At the r2SCAN level, C in bcc W at the Σ = 3 symmetric tilt boundary, GB plane (111), rotation axis [1-10] (A = 0.70 nm² per solute) (remark: not checked against measurements) shows a surface segregation energy from an interstitial site in bulk W, solute at its most stable site on either fracture surface (negative if bound) of -2.09 eV. At the r2SCAN level, B segregated to the coincidence interface between W(001) and TiN(001) (one solute atom per 0.80 nm², with TiN strained -0.2% and -0.2% to fit a 8:9 surface-cell match at 45° rotation) (remark: not checked against measurements; an idealized interface, with no sites tried inside the TiN) shows a surface segregation energy of an interstitial solute from bulk W onto the TiN fracture surface (< 0 when bound) of -0.73 eV.